Within transition-state theory on rev-vdW-DF2//r²SCAN+rVV10, H2O adsorbed on a full inhibitor layer of acetylacetone (enol) (bound by Hacac + NH2* → C5H7O2* + NH3; 3.4 per nm²) on amorphous Si3N4 surface with 4.3 NH2 nm⁻² and 4.3 NH nm⁻² (1.16 nm² surface unit cell, gas-phase pressure of 10 Pa) (remark: r2SCAN+rVV10 missed its lab check on layers' densities and losses; one patch of a glass that a learned potential made; the slab has a lower form) is found to have a log10 of the equilibrium fractional coverage by the intact molecule, ignoring reactions (250 °C) of -8.3. MoOCl4 adsorbed on a full inhibitor layer of (dimethylamino)trimethylsilane (bound by SiMe3(NMe2) → SiC5H14N* + ½ H2; 2.0 per nm²) on pristine W(110) (1.48 nm² surface unit cell, gas-phase pressure of 10 Pa) was studied in transition-state theory on optB88-vdW//r²SCAN+rVV10 (remark: not checked against measurements; the inhibitors move aside, over an unknown barrier; with estimated vibrations), where its log10 of the equilibrium fractional coverage by the intact molecule, ignoring reactions (400 °C) equals 0.0. Mo(CO)6 adsorbed on a full inhibitor layer of isopropanol (bound by iPrOH → C3H7O* + ½ H2; 3.9 per nm²), less one molecule per cell, on pristine Mo(110) (1.54 nm² surface unit cell, gas-phase pressure of 10 Pa) was studied in transition-state theory on rev-vdW-DF2//r²SCAN+rVV10 (remark: not checked against measurements; with estimated vibrations), where its log10 of the equilibrium fractional coverage by the intact molecule, ignoring reactions (250 °C) equals -11.8. Within transition-state theory on HSE06-D3(BJ)//r²SCAN+rVV10, tetrakis(ethylmethylamido)hafnium adsorbed on a full inhibitor layer of butylphosphonic acid (bound by BuPO3H2 + OH* → PC4H10O3* + H2O; 3.4 per nm²), less one molecule per cell, on a-SiO2 with a surface OH coverage of 4.1 per nm² (1.45 nm² surface unit cell, gas-phase pressure of 10 Pa) (remark: not checked against measurements; one patch of a glass that a learned potential made; the slab has a lower form; with estimated vibrations) is found to have a log10 of the equilibrium fractional coverage by the intact molecule, ignoring reactions (250 °C) of -6.5. (ethylcyclopentadienyl)(pyrrolyl)ruthenium adsorbed on amorphous HfO2 with 6.7 OH per nm² (1.19 nm² cell, gas at 10 Pa) was studied in transition-state theory on r²SCAN+rVV10 (remark: not checked against measurements; one patch of a glass that a learned potential made), where its log10 of the equilibrium fractional coverage by the intact molecule, ignoring reactions (250 °C) equals 0.0. Within transition-state theory on optB88-vdW//r²SCAN+rVV10, tricarbonyl(trimethylenemethane)ruthenium adsorbed on a full inhibitor layer of acetic acid (bound by AcOH + OH* → C2H3O2* + H2O; 5.6 per nm²) on Cu2O(100) with 5.6×10¹⁴ cm⁻² bridging OH (copper native oxide model) (1.43 nm² surface unit cell, gas-phase pressure of 10 Pa) (remark: not checked against measurements; with estimated vibrations) is found to have a log10 of the equilibrium fractional coverage by the intact molecule, ignoring reactions (250 °C) of -9.0. Within transition-state theory on rev-vdW-DF2//r²SCAN+rVV10, H2 adsorbed on a full inhibitor layer of hexafluoroacetylacetone (enol) (bound by Hhfac → C5HO2F6* + ½ H2; 2.5 per nm²) on bare Ru(0001) (1.57 nm² cell, gas at 10 Pa) (remark: r2SCAN+rVV10 missed its lab check on layers' densities and losses; the adsorbed molecule has a nearly broken bond) is found to have a log10 of the equilibrium fractional coverage by the intact molecule, ignoring reactions (250 °C) of -8.4. Within transition-state theory on r²SCAN+rVV10, (benzene)(1,3-cyclohexadiene)ruthenium adsorbed on a full inhibitor layer of butanethiol (bound by BuSH → C4H9S* + ½ H2; 5.6 per nm²), less one molecule per cell, on bare TiN(100) surface (1.78 nm² surface unit cell, gas-phase pressure of 10 Pa) (remark: not checked against measurements; the reference layer relaxed to a lower form; with estimated vibrations) is found to have a log10 of the equilibrium fractional coverage by the intact molecule, ignoring reactions (250 °C) of -8.9. Within transition-state theory on r²SCAN+rVV10, 1,2,4-triazole adsorbed on pristine Cu(111) (0.88 nm² surface unit cell, gas-phase pressure of 10 Pa) is found to have a log10 of the equilibrium fractional coverage by the intact molecule, ignoring reactions (250 °C) of -3.8. Within transition-state theory on optB88-vdW//r²SCAN+rVV10, (tert-butyl)(dimethylamino)dimethylsilane adsorbed on a-Al2O3 with a surface OH coverage of 7.2 per nm² (1.11 nm² surface unit cell, gas-phase pressure of 10 Pa) (remark: not checked against measurements; one patch of a glass that a learned potential made; the slab has a lower form) is found to have a log10 of the equilibrium fractional coverage by the intact molecule, ignoring reactions (250 °C) of -3.7. Tricarbonyl(trimethylenemethane)ruthenium adsorbed on a full inhibitor layer of aniline (bound by aniline + OH* → C6H6N* + H2O; 3.9 per nm²), less one molecule per cell, on a-Ta2O5 with a surface OH coverage of 4.7 per nm² (1.27 nm² surface unit cell, gas-phase pressure of 10 Pa) was studied in transition-state theory on HSE06-D3(BJ)//r²SCAN+rVV10 (remark: not checked against measurements; one patch of a glass that a learned potential made; the slab has a lower form; with estimated vibrations), where its log10 of the equilibrium fractional coverage by the intact molecule, ignoring reactions (250 °C) equals -8.2. Bis(ethylcyclopentadienyl)ruthenium adsorbed on a full inhibitor layer of acetylacetone (enol) (bound by Hacac + OH* → C5H7O2* + H2O; 2.8 per nm²) on w-CoO(0001) with a bridging OH density of 5.7 × 10¹⁴ cm⁻² (Co native oxide model) (1.40 nm² surface unit cell, gas-phase pressure of 10 Pa) was studied in transition-state theory on optB88-vdW//r²SCAN+rVV10 (remark: not checked against measurements; this method nearly closes the oxide's gap; with estimated vibrations), where its log10 of the equilibrium fractional coverage by the intact molecule, ignoring reactions (250 °C) equals -5.4.